DFT results

Sc-doped layered hexagonal GaN (8.33% of cation sites, layers held flat), stress-free, one quasi-random Ga44Sc4N48 cell by LDA (remark: not checked against measurements) → relative energy (wurtzite phase = 0) 402.7 meV per formula unit
zinc blende Al₀.₈₃Sc₀.₁₇N doped with 4.17% La on the cation sites, stress-free, one quasi-random Al38Sc8La2N48 cell by PBEsol (remark: not checked against measurements) → relative energy (wurtzite phase = 0) 72.7 meV per formula unit
layered hexagonal GaN (layers constrained to be planar) with 50% of the cations replaced by Sc atoms that fill adjacent basal planes one after another, stress-free, Ga24Sc24N48 cell by r²SCAN+rVV10 (remark: not checked against measurements) → relative energy (wurtzite phase = 0) 82.0 meV per formula unit
layered hexagonal (held flat) GaN with Mg on 33.3% of the cation sites and Nb on 16.7% of the cation sites, stress-free, one quasi-random Ga24Mg16Nb8N48 cell by HSE06 on r²SCAN+rVV10 geometries (remark: not checked against measurements) → relative energy (wurtzite phase = 0) 126.3 meV per formula unit
rock salt-type ZnO:Mg (33.3% of cations), stress-free, one quasi-random Zn32Mg16O48 cell by PBEsol (remark: the same calculation in r2SCAN+rVV10 missed its lab check) → relative energy (wurtzite phase = 0) 72.9 meV per formula unit
zinc blende Ga₀.₇₅Sc₀.₂₅N doped with 8.33% B on the cation sites, stress-free, one quasi-random Ga32Sc12B4N48 cell by r2SCAN (remark: not checked against measurements) → relative energy (wurtzite phase = 0) 50.6 meV per formula unit
(Mg, Si) co-doped layered hexagonal AlN with 4.17% Mg and 4.17% Si on the cation sites, layers held flat, stress-free, one quasi-random Al44Mg2Si2N48 cell by r2SCAN (remark: not checked against measurements) → relative energy (wurtzite phase = 0) 234.4 meV per formula unit
layered hexagonal (held flat) AlN with O on 6.25% of anion sites and compensating vacancies on 2.08% of cation sites, stress-free, Al47N45O3 cell by r²SCAN+rVV10 (remark: not checked against measurements) → relative energy (wurtzite phase = 0) 198.4 meV per formula unit